* zinc-blende AlAs [F-43m]: r2SCAN+D4 formation energy -0.61 eV per atom; vs measured: formation enthalpy -27.8 kcal/mol (298 K)
* C2MgNa2O6 [R-3]: SCAN formation energy -2.08 eV per atom